Simulation summary

Compound	System	Theory	Remark	Stable charge state at the VBM of amorphous Si3N4 [e]	q at EF = E_CBM of amorphous Si3N4 [e]
chlorine interstitial close to the SiO2/Si3N4 interface	2.5 Å into the amorphous SiO2 from interface 2, bonded to 1 N at charge +1, bonded to 1 Si at charge -1	HISS	one site in one model; shallow levels aren't counted; its depth differs with its charge	1	-1